formula	space group	case	theory	remark	mean phonon-defect scattering rate from the mass change alone (1 THz) [ns⁻¹]
beta-Ga2O3	C2/m	Pd on Ga's site, octahedral Ga site, charge +1, no free-carrier scattering, 1e20 defects/cm³	PBEsol (partly with r²SCAN force constants) + T-matrix and Boltzmann transport	the same calculation in r2SCAN missed its lab check on dopants that give free carriers; the longest shear waves are probably too slow	0.027